Simulation summary

r²SCAN with semicore states gives a Ga atom (bonded to 4 O at 1.79 to 1.87 Å) in amorphous In-Ga-O with In:Ga = 1:2 (no defects, quench #4) (remark: such values missed their lab check; a learned potential made the glass) a quadrupole coupling C_Q of ⁷¹Ga of -20.8 MHz.

LAK on r²SCAN geometries predicts that a Ga atom (bonded to 5 O; to 4 O without the defect; 3.77 Å from the defect) at an O vacancy (charge 0; the missing O was bonded to 2 Ga and 1 Zn; nearest metals Ga at 1.3 Å, Zn at 1.8 Å, Ga at 2.4 Å, Ga at 2.9 Å and Zn at 3.5 Å) in amorphous Ga-Zn-O with Ga:Zn = 5:1 (remark: such values missed their lab check; a learned potential made the glass) has a quadrupole coupling C_Q of ⁷¹Ga of 14.3 MHz.

HSE06 on r²SCAN geometries gives a Ga atom (bonded to 4 O; 2.70 Å from the defect) at interstitial H (charge -1; as a hydroxyl; nearest metals Zn at 2.4 Å, In at 2.5 Å, In at 2.5 Å, Ga at 2.7 Å and Ga at 2.7 Å) in amorphous In-Ga-Zn oxide (In:Ga:Zn = 2:3:1) (remark: such values missed their lab check; a learned potential made the glass; metals trap two of the electrons, and in HSE06 such forms are almost never as stable as charge +1) a quadrupole coupling C_Q of ⁷¹Ga of 12.1 MHz.

LAK on r²SCAN geometries predicts that a Ga atom (bonded to 5 O; 3.77 Å from the defect) at an O vacancy holding two H (charge +2; as one H on metal and a hydroxyl; the missing O was bonded to 3 Ga; nearest metals Ga at 1.8 Å, Ga at 1.8 Å, Ga at 2.3 Å, Ga at 2.9 Å and Ga at 3.3 Å) in amorphous Ga2O3 (remark: such values missed their lab check; a learned potential made the glass) has a quadrupole coupling C_Q of ⁷¹Ga of -10.6 MHz.

r2SCAN meta-GGA predicts that a Ga atom (bonded to 4 O; 2.47 Å from the defect) at an O vacancy holding one H (charge +1; as H on metal; the missing O was bonded to 2 In and 2 Ga; nearest metals Ga at 1.8 Å, Ga at 2.6 Å, In at 2.7 Å, Ga at 3.5 Å and Ga at 3.5 Å) in amorphous In-Ga oxide (In:Ga = 2:1) (remark: such values missed their lab check; a learned potential made the glass; includes a lasting rearrangement of the glass) has a quadrupole coupling C_Q of ⁷¹Ga of 24.7 MHz and a field-gradient asymmetry η of 0.73.

LAK on r²SCAN geometries predicts that a Ga atom (bonded to 5 O; 2.35 Å from the defect) at interstitial H (charge +1; as a hydroxyl; nearest metals Ga at 2.4 Å, Ga at 2.4 Å, In at 2.8 Å, In at 2.9 Å and Ga at 3.0 Å) in amorphous In-Ga oxide (In:Ga = 1:1) (remark: such values missed their lab check; a learned potential made the glass; includes a lasting rearrangement of the glass) has a quadrupole coupling C_Q of ⁷¹Ga of 14.8 MHz.

LAK on r²SCAN geometries predicts that a Ga atom (bonded to 4 O; to 5 O without the defect; 3.87 Å from the defect) at an O vacancy with one H 6.8 Å away (charge +1; as H on metal; the missing O was bonded to 2 In, 1 Ga and 1 Zn; the metals nearest to the vacant site are Zn at 1.9 Å, In at 1.9 Å, Ga at 2.3 Å, In at 2.5 Å and In at 3.4 Å) in a-In–Ga–Zn–O with cation ratio In:Ga:Zn = 3:2:1 (remark: such values missed their lab check; a learned potential made the glass; includes a lasting rearrangement of the glass) has a quadrupole coupling C_Q of ⁷¹Ga of 20.2 MHz.

r2SCAN meta-GGA gives a Ga atom (neighbours O at 1.86, 1.89 and 1.90 Å; H at 1.54 Å; nearest metal Ga at 3.09 Å; 1.54 Å from the defect) at an O vacancy holding one H (charge -1; as H on metal; the missing O was bonded to 3 Ga; nearest metals Ga at 1.7 Å, Ga at 1.8 Å, Ga at 2.2 Å, In at 3.2 Å and Ga at 3.4 Å) in amorphous In-Ga-O with In:Ga = 1:5 (remark: such values missed their lab check; a learned potential made the glass; metals trap two of the electrons, and in HSE06 such forms are almost never as stable as charge +1) a quadrupole coupling C_Q of ⁷¹Ga of -15.7 MHz and a field-gradient asymmetry η of 0.88.

LAK on r²SCAN geometries predicts that a Ga atom (bonded to 4 O at 1.84 to 1.86 Å) in amorphous Ga-Zn oxide (Ga:Zn = 1:1) (defect-free, quenched sample 8) (remark: such values missed their lab check; a learned potential made the glass) has a quadrupole coupling C_Q of ⁷¹Ga of 8.4 MHz.

HSE06 on r²SCAN geometries predicts that a Ga atom (bonded to 4 O; 3.82 Å from the defect) at interstitial H (charge -1; as a hydroxyl; nearest metals In at 2.7 Å, In at 2.9 Å, Ga at 3.1 Å, Ga at 3.2 Å and In at 3.2 Å) in a-In–Ga–Zn–O with cation ratio In:Ga:Zn = 1:2:1 (remark: such values missed their lab check; a learned potential made the glass; metals trap two of the electrons, and in HSE06 such forms are almost never as stable as charge +1; includes a lasting rearrangement of the glass) has a quadrupole coupling C_Q of ⁷¹Ga of 18.9 MHz.

r2SCAN meta-GGA gives a Ga atom (bonded to 4 O; 3.88 Å from the defect) at an O vacancy (charge 0; the missing O was bonded to 1 In, 1 Ga and 2 Zn; nearest metals Zn at 1.7 Å, In at 1.7 Å, Zn at 1.8 Å, Ga at 2.4 Å and Ga at 3.6 Å) in a-In–Ga–Zn–O with cation ratio In:Ga:Zn = 1:4:1 (remark: such values missed their lab check; a learned potential made the glass) a quadrupole coupling C_Q of ⁷¹Ga of -3.6 MHz and a field-gradient asymmetry η of 0.80.

r2SCAN meta-GGA gives a Ga atom (bonded to 4 O; 3.66 Å from the defect) at an O vacancy holding one H (charge +1; as H on metal; the missing O was bonded to 1 Ga and 3 Zn; nearest metals Zn at 1.9 Å, Zn at 1.9 Å, Ga at 2.4 Å, Zn at 3.0 Å and Ga at 3.4 Å) in amorphous In-Ga-Zn oxide (In:Ga:Zn = 1:3:2) (remark: such values missed their lab check; a learned potential made the glass) a quadrupole coupling C_Q of ⁷¹Ga of -19.7 MHz and a field-gradient asymmetry η of 0.83.

r2SCAN meta-GGA gives a Ga atom (bonded to 4 O; 3.91 Å from the defect) at an O vacancy holding one H (charge +1; as H on metal; the missing O was bonded to 2 Ga and 2 Zn; nearest metals Zn at 1.9 Å, Ga at 1.9 Å, Zn at 2.4 Å, Ga at 2.4 Å and Zn at 3.4 Å) in amorphous Ga-Zn-O with Ga:Zn = 2:1 (remark: such values missed their lab check; a learned potential made the glass) a quadrupole coupling C_Q of ⁷¹Ga of 23.6 MHz and a field-gradient asymmetry η of 0.17.

HSE06 on r²SCAN geometries gives a Ga atom (bonded to 4 O; 3.39 Å from the defect) at an O vacancy with one H 3.7 Å away (charge -1; as H on metal; the missing O was bonded to 2 In and 1 Ga; the metals nearest to the vacant site are In at 2.0 Å, In at 2.0 Å, In at 3.4 Å, In at 3.4 Å and In at 3.5 Å) in amorphous In-Ga-O with In:Ga = 3:1 (remark: such values missed their lab check; a learned potential made the glass; metals trap two of the electrons, and in HSE06 such forms are almost never as stable as charge +1; the sign means little, as η is near 1) a quadrupole coupling C_Q of ⁷¹Ga of -10.0 MHz.

r²SCAN with semicore states gives a Ga atom (bonded to 4 O at 1.83 to 1.89 Å) (the highest in coupling of 3 such) in a-In–Ga–Zn–O with cation ratio In:Ga:Zn = 1:3:6 (no defects, quench #5) (remark: such values missed their lab check; a learned potential made the glass) a quadrupole coupling C_Q of ⁷¹Ga of 15.0 MHz.

LAK on r²SCAN geometries predicts that a Ga atom (bonded to 4 O at 1.82 to 1.90 Å) in amorphous Ga-Zn-O with Ga:Zn = 1:5 (no defects, quench #7) (remark: such values missed their lab check; a learned potential made the glass) has a quadrupole coupling C_Q of ⁷¹Ga of 6.8 MHz.

r2SCAN meta-GGA predicts that a Ga atom (bonded to 4 O; 3.91 Å from the defect) at an O vacancy holding one H (charge -1; as H on metal; the missing O was bonded to 2 In and 2 Zn; nearest metals Zn at 1.8 Å, Zn at 2.0 Å, In at 2.1 Å, In at 2.6 Å and Zn at 3.8 Å) in amorphous InGaZnO4 (remark: such values missed their lab check; a learned potential made the glass; it may ionize in a larger cell; metals trap two of the electrons, and in HSE06 such forms are almost never as stable as charge +1) has a quadrupole coupling C_Q of ⁷¹Ga of -12.1 MHz and a field-gradient asymmetry η of 0.55.

r2SCAN meta-GGA gives a Ga atom (bonded to 5 O; 3.90 Å from the defect) at an O vacancy holding two H (charge +2; as one H on metal and a hydroxyl; the missing O was bonded to 2 In and 1 Zn; nearest metals In at 1.8 Å, Zn at 2.5 Å, Zn at 2.7 Å, In at 2.8 Å and Zn at 3.2 Å) in a-In–Ga–Zn–O with cation ratio In:Ga:Zn = 2:1:2 (remark: such values missed their lab check; a learned potential made the glass; the structure isn't a minimum in HSE06; includes a lasting rearrangement of the glass) a quadrupole coupling C_Q of ⁷¹Ga of -17.3 MHz and a field-gradient asymmetry η of 0.08.

LAK on r²SCAN geometries gives a Ga atom (bonded to 4 O; 2.61 Å from the defect) at interstitial H (charge -1; as a hydroxyl; nearest metals Ga at 2.4 Å, Ga at 2.6 Å, Ga at 2.6 Å, Zn at 2.7 Å and Zn at 2.8 Å) in a-In–Ga–Zn–O with cation ratio In:Ga:Zn = 1:1:4 (remark: such values missed their lab check; a learned potential made the glass; it may ionize in a larger cell; metals trap two of the electrons, and in HSE06 such forms are almost never as stable as charge +1; includes a lasting rearrangement of the glass; the sign means little, as η is near 1) a quadrupole coupling C_Q of ⁷¹Ga of 9.9 MHz.

r2SCAN meta-GGA predicts that a Ga atom (bonded to 4 O; 3.38 Å from the defect) at an O vacancy with one H 2.2 Å away (charge -1; as H on metal; the missing O was bonded to 1 Ga and 2 Zn; the metals nearest to the vacant site are In at 1.6 Å, In at 1.8 Å, Ga at 2.5 Å, Zn at 2.6 Å and Zn at 3.2 Å) in a-In–Ga–Zn–O with cation ratio In:Ga:Zn = 2:1:3 (remark: such values missed their lab check; a learned potential made the glass; the structure isn't a minimum in HSE06; metals trap two of the electrons, and in HSE06 such forms are almost never as stable as charge +1; includes a lasting rearrangement of the glass) has a quadrupole coupling C_Q of ⁷¹Ga of 7.4 MHz and a field-gradient asymmetry η of 0.48.